DFT results

[r2SCAN meta-GGA] intergranular diffusion of Ga in fcc Al along the (321)[-111] symmetric tilt CSL boundary (Σ7) (remark: this method missed its lab check): segregation energy from its most stable site in bulk Al (negative if bound) = -0.29 eV